Calculations on LuYGaSbO$_{7}$ in C2/c, No. 15 (wavelength: 248, thickness: 2000, diameter: 50, bias: 3, gap: HSE06, bands: semilocal, hole mobility: 2.5) with a device simulation on DFT inputs (remark: with an input set by hand) yield a photodiode hole mobility μ$_{h}$ of 2.5 cm² V⁻¹ s⁻¹.
Calculations on Y$_{2}$CS in P6$_{3}$/mmc, No. 194 (wavelength: 850, thickness: 600, diameter: 5, bias: 1.2, gap: HSE06, bands: hse06, electron mobility: 120) with AMSET (on HSE06's bands) (remark: with an input set by hand) yield a photodiode hole mobility μ$_{h}$ of 108.2 cm² V⁻¹ s⁻¹.